## In8Al intermetallic (I4/mmm)
mBEEF results
volume: 24.9 Å³/atom